DFT results

Formula & System & Functional & Remark & ²⁹Si a_iso [MHz] & Axial spin-dipolar term b of the ²⁹Si A-tensor (A∥ = a_iso + 2b) [MHz] \\
\hline
4H-silicon carbide & Ti_Si–Oᵢ center, 4H polytype, charge -1, spin 1/2, on the quasi-cubic site of Si, about Cs symmetry, nucleus: Si with 4 C at 1.84 to 1.91 Å, 2.97 Å from the atom with the most spin, mean of 2 alike & r²SCAN on HSE06 geometries & this charge is never the stable one; sensitive to the k-mesh; rough, as it's sensitive to the k-mesh; the isotropic part lacks core polarization & -6.90 & -2.09 \\